Simulation summary

monoclinic SrBaGeO4 (P21/m, no. 11) / r2SCAN / cell volume per atom 17.0 Å³/atom
tetragonal ZnAu4Cu2 (I4/mmm, no. 139) / r2SCAN / cell volume per atom 16.3 Å³/atom